Simulation summary

HISS gives interstitial vanadium (V, which isn't a vacancy) in diamond cubic Si [Fd-3m] (net spin 4 μB at charge +1 and 5 μB at charge 0) (remark: the spin is unsure; this level is far from its measurements; such values missed their lab check) a free-to-bound emission linewidth at 0 K (hole capture in charge state 0) of 0.08 eV. HSE predicts that a copper substitutional on hafnium in ordered Hf0.5Zr0.5O2 [Pc] (overall spin moment 1 μB when the defect charge is -2, 0 μB when it is -3) (remark: the host also self-traps holes; such values missed their lab check) has a free-to-bound emission linewidth at 0 K (hole capture in charge state -3) of 0.49 eV.